{"compound": "hydroxylated monoclinic HfO2(-111), with 2.3 terminal OH and 2.3 bridging OH per nm²", "system": "reaction O-[C3H9Si]* + Hf(NMe2)4 → O-Hf(NMe2)3* + [C3H9Si]NMe2 (Hf(NMe2)4 = tetrakis(dimethylamido)hafnium) at a full inhibitor layer of (dimethylamino)trimethylsilane (bound by SiMe3(NMe2) + H* → SiC3H9* + C2H7N; 3.1 per nm²), 1.31 nm² cell", "method": "optB88-vdW//r2SCAN+rVV10", "remark": "not checked against measurements; from a constrained structure, not a true saddle", "transition-state energy referenced to the reactants at infinite separation [eV]": 2.69, "Ea from the adsorbed state [eV]": 3.59}
{"compound": "amorphous Ta2O5 with 4.7 OH per nm², carrying the product of O-H* + MoCp2H2 → O-MoH(C5H5)2* + H2", "system": "reaction MoH(C5H5)2* + H2 → MoH2(C5H5)2* + H* (with that H on an atom that held the fragment, and then MoC10H12 leaves to the gas), 1.27 nm² cell", "method": "r2SCAN+rVV10", "remark": "not checked against measurements; a lower path may exist; one patch of a glass that a learned potential made; the precursor's own reaction is doubtful; the slab has a lower form", "Ea from the adsorbed state [eV]": 1.17, "transition-state energy referenced to the reactants at infinite separation [eV]": 1.10}
{"compound": "hydroxylated rutile SnO2(110) with terminal and bridging OH at 4.7 and 4.7 per nm² respectively", "system": "MoO2Cl2 adsorbed on a full inhibitor layer of (dimethylamino)trimethylsilane (bound by SiMe3(NMe2) + H* → SiC3H9* + C2H7N; 2.3 per nm²), less one molecule per cell,, 1.29 nm² cell, gas at 10 Pa", "method": "transition-state theory on HSE06-D3(BJ)//r2SCAN+rVV10", "remark": "not checked against measurements; sensitive to the slab's thickness; with estimated vibrations", "log10(θ) at adsorption-desorption equilibrium for the intact molecule, 400 °C, reactions ignored": -5.0}
{"compound": "Si(110), with one H on each top Si atom", "system": "reaction Si-H* + Ru(dmbd)(CO)3 → Si-Ru(CO)3(dmbd·H)* (Ru(dmbd)(CO)3 = tricarbonyl(2,3-dimethylbutadiene)ruthenium), 1.25 nm² cell", "method": "optB88-vdW//r2SCAN+rVV10", "remark": "r2SCAN+rVV10 missed its lab check on barriers", "Ea from the adsorbed state [eV]": 1.54, "transition-state energy referenced to the reactants at infinite separation [eV]": 0.91}
{"compound": "Mo native oxide, modeled as a-MoO3 with 4.1 OH/nm²", "system": "reaction C4H9S* + H2 → BuSH + H* at a full inhibitor layer of butanethiol (bound by BuSH + OH* → C4H9S* + H2O; 4.1 per nm²), 1.46 nm² cell, gas at 10 Pa", "method": "transition-state theory on rev-vdW-DF2//r2SCAN+rVV10", "remark": "r2SCAN+rVV10 missed its lab check on layers' densities and losses; a lower path may exist; one patch of a glass that a learned potential made", "Arrhenius Ea of the reaction from the adsorbed state at 250 °C [eV]": 1.40, "common logarithm of the forward reaction rate coefficient (per second, from the adsorbed state) at 250 °C": -3.0, "log10(k_−1/s⁻¹) for the reverse step at 250 °C": 10.8, "log10 of the reaction probability per surface collision at 250 °C": -16.1}
{"compound": "clean tungsten (110) surface", "system": "reaction [C6H5N]H* + Al(iBu)3 → [C6H5N]Al(iBu)2* + isobutane (Al(iBu)3 = triisobutylaluminium) at a full inhibitor layer of aniline (bound by aniline → C6H6N* + ½ H2; 2.7 per nm²), 1.48 nm² cell", "method": "rev-vdW-DF2//r2SCAN+rVV10", "remark": "not checked against measurements", "transition-state energy referenced to the reactants at infinite separation [eV]": -0.08, "Ea from the adsorbed state [eV]": 1.10, "energy change of reaction from isolated reactants to adsorbed products [eV]": -1.73, "overall energy change of reaction from isolated reactants to isolated products [eV]": -1.25}
{"compound": "bare TiN(100)", "system": "Mo(CO)6 adsorbed on a full inhibitor layer of benzaldehyde (bound by benzaldehyde → benzaldehyde*; 2.2 per nm²), 1.78 nm² cell", "method": "transition-state theory on optB88-vdW//r2SCAN+rVV10", "remark": "not checked against measurements; its electronic state is in doubt; with estimated vibrations", "Arrhenius activation energy of molecular desorption at 250 °C [eV]": 0.86, "log10 of the rate coefficient for molecular desorption in s⁻¹ at 150 °C": 8.6, "log10 of the rate coefficient for molecular desorption in s⁻¹ at 250 °C": 10.6, "log10 of the rate coefficient for molecular desorption in s⁻¹ at 350 °C": 11.9}
{"compound": "amorphous Si3N4 with 4.3 F and 4.3 NH per nm²", "system": "reaction Ru(dmbd)(CO)3 → RuC9H10O3* (in which the surface's Si-N bond parts; Ru(dmbd)(CO)3 = tricarbonyl(2,3-dimethylbutadiene)ruthenium), 1.16 nm² cell, gas at 10 Pa", "method": "transition-state theory on ωB97M-V//r2SCAN+rVV10", "remark": "r2SCAN+rVV10 missed its lab check on sticking probabilities; its edge-sharing tetrahedra may be unusually reactive; one patch of a glass that a learned potential made; the slab has a lower form; with estimated vibrations", "common logarithm of the forward reaction rate coefficient (per second, from the adsorbed state) at 250 °C": -10.7}
{"compound": "hydroxylated monoclinic ZrO2(-111), with 4.5 bridging OH per nm²", "system": "reaction Ru(acac)2(CO)2 → Ru(acac)2(CO)* + CO (Ru(acac)2(CO)2 = bis(acetylacetonato)dicarbonylruthenium), 1.33 nm² cell, gas at 10 Pa", "method": "transition-state theory on ωB97M-V//r2SCAN+rVV10", "remark": "r2SCAN+rVV10 missed its lab check on sticking probabilities; crowded by its periodic images; includes a rearrangement of the surface; the adsorbed molecule has a nearly broken bond; with estimated vibrations", "common logarithm of the net per-site reaction rate in s⁻¹ at 150 °C, competition from other reactions ignored": -15.7, "common logarithm of the net per-site reaction rate in s⁻¹ at 250 °C, competition from other reactions ignored": -10.0, "common logarithm of the net per-site reaction rate in s⁻¹ at 350 °C, competition from other reactions ignored": -6.4, "common logarithm of the net per-site reaction rate in s⁻¹ at 450 °C, competition from other reactions ignored": -5.6}
{"compound": "clean ruthenium (0001) surface", "system": "reaction RuO4 → RuO3* + O* at a full inhibitor layer of butanoic acid (bound by nPrCOOH → C4H7O2* + ½ H2; 6.3 per nm²), 1.57 nm² cell, gas at 10 Pa", "method": "transition-state theory on rev-vdW-DF2//r2SCAN+rVV10", "remark": "not checked against measurements; from a constrained structure, not a true saddle; the adsorbed precursor is ionized, so this holds only at about one per cell; the inhibitors move aside, over an unknown barrier; the rate leaves out the wait in a deeper state, so may be far too fast; the top may be a constrained point on the way into the layer; with estimated vibrations", "common logarithm of the forward reaction rate coefficient (per second, from the adsorbed state) at 250 °C": -13.7}
{"compound": "clean copper (111) surface", "system": "reaction [C2H4S2]H* + Ru(EtCp)2 → [C2H4S2]Ru(EtCp)* + EtCpH (Ru(EtCp)2 = bis(ethylcyclopentadienyl)ruthenium) at a full inhibitor layer of 1,2-ethanedithiol (bound by ethanedithiol → C2H5S2* + ½ H2; 6.1 per nm²), less one molecule per cell,, 1.48 nm² cell, gas at 10 Pa", "method": "transition-state theory on r2SCAN+rVV10", "remark": "not checked against measurements; a higher saddle may lie on the way; an unconfirmed saddle; the reference layer relaxed to a lower form; with estimated vibrations", "Arrhenius Ea of the reaction from the adsorbed state at 250 °C [eV]": 1.28, "log10 of the frequency factor for reaction of the adsorbed molecule in s⁻¹ at 250 °C": 13.9, "common logarithm of the forward reaction rate coefficient (per second, from the adsorbed state) at 250 °C": 1.6, "log10(k_−1/s⁻¹) for the reverse step at 250 °C": 2.1, "log10 of forward reaction events per site per second at 250 °C, disregarding the reverse reaction": -5.6}
{"compound": "θ-phase TaN(0001) capped by one monolayer of NH in the next N positions", "system": "reaction N-H* + Ru(EtCp)2 → N-Ru(EtCp)* + EtCpH (Ru(EtCp)2 = bis(ethylcyclopentadienyl)ruthenium), 0.89 nm² cell", "method": "r2SCAN+rVV10", "remark": "not checked against measurements; its electronic state is in doubt", "energy change of reaction from isolated reactants to adsorbed products [eV]": 0.82, "desorption energy E_des of the gas-phase product [eV]": 0.73}
{"compound": "bare Ru(0001) versus hydroxylated hexagonal La2O3(0001), with 10.0 OH per nm²", "system": "initial uptake of tricarbonyl(trimethylenemethane)ruthenium with no inhibitor, precursor at 10 Pa", "method": "transition-state theory on optB88-vdW//r2SCAN+rVV10 (no better than guessing on published processes)", "remark": "r2SCAN+rVV10 missed its lab check on sticking probabilities; first steps on ideal surfaces, not a film's selectivity; the limits are for a further step that takes 1 s or no time; the slab has a lower form; this approach missed its lab check on selectivity; uptake on Ru(0001) may be too high", "lower bound on log10 of the ratio of uptake rates, Ru(0001) to La2O3, at 150 °C": 3.6, "lower bound on log10 of the ratio of uptake rates, Ru(0001) to La2O3, at 250 °C": 3.9, "lower bound on log10 of the ratio of uptake rates, Ru(0001) to La2O3, at 350 °C": 4.1, "upper end of the range of log10(rate on Ru(0001) / rate on La2O3) for uptake at 150 °C": 6.0, "upper end of the range of log10(rate on Ru(0001) / rate on La2O3) for uptake at 250 °C": 8.5, "upper end of the range of log10(rate on Ru(0001) / rate on La2O3) for uptake at 350 °C": 10.2}
{"compound": "non-crystalline SiO2 with 4.1 surface OH groups per square nanometer", "system": "reaction O-H* + Si(NCO)4 → O-Si(NCO)3* + HNCO at a full inhibitor layer of (dimethylamino)trimethylsilane (bound by SiMe3(NMe2) + H* → SiC3H9* + C2H7N; 2.8 per nm²), less one molecule per cell,, 1.45 nm² cell", "method": "rev-vdW-DF2//r2SCAN+rVV10", "remark": "not checked against measurements; one patch of a glass that a learned potential made; the slab has a lower form", "transition-state energy referenced to the reactants at infinite separation [eV]": 0.84, "Ea from the adsorbed state [eV]": 1.58, "change in transition-state energy on inhibition, inhibited minus uninhibited, most favourable site on each surface [eV]": 0.51, "energy change of reaction from isolated reactants to adsorbed products [eV]": -0.67, "overall energy change of reaction from isolated reactants to isolated products [eV]": -0.27}
{"compound": "clean platinum (111) surface", "system": "reaction [C4H7O]* + Hf(NMe2)4 → NMe2* + [C4H7O]Hf(NMe2)3* (Hf(NMe2)4 = tetrakis(dimethylamido)hafnium) at a full inhibitor layer of butanal (bound by butanal → C4H7O* + ½ H2; 5.4 per nm²), less one molecule per cell,, 1.67 nm² cell", "method": "rev-vdW-DF2//r2SCAN+rVV10", "remark": "not checked against measurements; from a constrained structure, not a true saddle; the reference layer relaxed to a lower form", "transition-state energy referenced to the reactants at infinite separation [eV]": 1.10, "Ea from the adsorbed state [eV]": 1.64}
{"compound": "hydroxylated wz-ZnO(0001) slab with a bridging OH surface density of 5.6 nm⁻²", "system": "HfCl4 adsorbed on a full inhibitor layer of butanethiol (bound by BuSH + OH* → C4H9S* + H2O; 5.5 per nm²), less one molecule per cell,, 1.44 nm² cell", "method": "transition-state theory on HSE06-D3(BJ)//r2SCAN+rVV10", "remark": "not checked against measurements; the polar slab has an unscreened field; with estimated vibrations", "Arrhenius activation energy of molecular desorption at 250 °C [eV]": 0.96, "log10 of the rate coefficient for molecular desorption in s⁻¹ at 150 °C": 6.5, "log10 of the rate coefficient for molecular desorption in s⁻¹ at 250 °C": 8.7, "log10 of the rate coefficient for molecular desorption in s⁻¹ at 350 °C": 10.2}
{"compound": "non-crystalline Al2O3 with 7.2 surface OH groups per square nanometer", "system": "reaction C10H23Si* + H2 → C10H24Si + H* at a full inhibitor layer of (dimethylamino)dimethyl(octyl)silane (bound by SiMe2(nOct)(NMe2) + H* → SiC10H23* + C2H7N; 2.7 per nm²), 1.11 nm² cell", "method": "HSE06-D3(BJ)//r2SCAN+rVV10", "remark": "r2SCAN+rVV10 missed its lab check on layers' densities and losses; a lower path may exist; crowded by its periodic images; one patch of a glass that a learned potential made; the slab has a lower form", "transition-state energy referenced to the reactants at infinite separation [eV]": 2.22}
{"compound": "non-crystalline RuO2 skin on Ru(0001) carrying 3.8 OH groups per nm² (native oxide of ruthenium, modelled)", "system": "reaction C4H12NSi* + H2 → C4H13NSi + H* at a full inhibitor layer of bis(dimethylamino)dimethylsilane (bound by SiMe2(NMe2)2 + H* → SiC4H12N* + C2H7N; 1.9 per nm²), 1.57 nm² cell", "method": "r2SCAN+rVV10", "remark": "one patch of a glass that a learned potential made; the reference surface relaxed to a lower form", "Bader charge of the reacting O atom at the transition state [e]": -1.29, "Bader charge of the reacting Ru atom at the transition state [e]": 1.70, "Bader charge of the reacting Si atom at the transition state [e]": 3.00, "Bader charge of the reacting N atom at the transition state [e]": -1.32}
{"compound": "wurtzite CoO(0001) with 5.7 bridging OH per nm² (a model of cobalt's native oxide)", "system": "reaction [C6H5N]H* + MoO2Cl2 → [C6H5N]MoOCl2(OH)* at a full inhibitor layer of aniline (bound by aniline + OH* → C6H6N* + H2O; 3.6 per nm²), 1.40 nm² cell, gas at 10 Pa", "method": "transition-state theory on r2SCAN+rVV10", "remark": "not checked against measurements; an unconfirmed saddle; its electronic state is in doubt; other bonds change too; the product can fall back, so it assumes a further step that takes 1 s; with estimated vibrations", "common logarithm of the net per-site reaction rate in s⁻¹ at 250 °C, competition from other reactions ignored": -5.8, "common logarithm of the net per-site reaction rate in s⁻¹ at 400 °C, competition from other reactions ignored": -3.8, "common logarithm of the net per-site reaction rate in s⁻¹ at 550 °C, competition from other reactions ignored": -4.9}
{"compound": "hydroxylated (0001) surface of hexagonal La2O3 with 10.0 OH groups per nm²", "system": "reaction Ru(dmbd)(CO)3 → Ru(dmbd)(CO)2* + CO (Ru(dmbd)(CO)3 = tricarbonyl(2,3-dimethylbutadiene)ruthenium), 1.20 nm² cell", "method": "optB88-vdW//r2SCAN+rVV10", "remark": "r2SCAN+rVV10 missed its lab check on barriers; a lower path may exist; the slab has a lower form; the surface has many forms, and lower ones may exist", "Ea from the adsorbed state [eV]": 1.35, "transition-state energy referenced to the reactants at infinite separation [eV]": 0.45}
{"compound": "Si0.5Ge0.5(100)-(2×1), with one H on each dimer atom", "system": "reaction Ge-H* + MoOCl4 → Ge-MoOCl3* + HCl, 1.22 nm² cell, gas at 10 Pa", "method": "transition-state theory on HSE06-D3(BJ)//r2SCAN+rVV10", "remark": "r2SCAN+rVV10 missed its lab check on sticking probabilities; an electron probably moves on adsorption; its electronic state is in doubt; one random arrangement of the alloy; with estimated vibrations", "common logarithm of the net per-site reaction rate in s⁻¹ at 150 °C, competition from other reactions ignored": 0.8, "common logarithm of the net per-site reaction rate in s⁻¹ at 250 °C, competition from other reactions ignored": 0.7, "common logarithm of the net per-site reaction rate in s⁻¹ at 350 °C, competition from other reactions ignored": 0.7, "common logarithm of the net per-site reaction rate in s⁻¹ at 450 °C, competition from other reactions ignored": 0.7}
{"compound": "amorphous WO3 with 4.1 OH per nm² (a model of tungsten's native oxide), carrying the product of MoF6 → MoF5* + F*", "system": "reaction MoF5* + H2 → MoHF4* + HF, 1.46 nm² cell", "method": "optB88-vdW//r2SCAN+rVV10", "remark": "not checked against measurements; one patch of a glass that a learned potential made; the precursor's own reaction is doubtful", "overall energy change of reaction from isolated reactants to isolated products [eV]": 1.07, "reaction energy from the separated reactants to the separated products, with the surface annealed [eV]": 0.98}